compound & symmetry & system & method & result \\
\hline
LaHgAsO & P4/nmm, #129 & - & MACE-MPA-0 (machine-learned potential) & lowest optical phonon at the zone centre (negative if imaginary) 29.15 cm⁻¹ \\
Al$_{2}$BN$_{2}$P & Imm2, #44 & - & r²SCAN & lowest optical phonon at the zone centre (negative if imaginary) 263.5 cm⁻¹; mean lattice thermal conductivity at 300 K 118.4 W/(m K); mean lattice thermal conductivity at 300 K with a single isotope of each element 120.0 W/(m K) \\
SrHfSb & I4/mmm & - & MACE-MPA-0 (machine-learned potential) & lowest optical phonon at the zone centre (negative if imaginary) 73.62 cm⁻¹ \\
WC-type niobium(III) nitride & - & -1% uniaxial strain along [11-20] & HSE06 & lowest optical phonon at the zone centre (negative if imaginary) 547.8 cm⁻¹ \\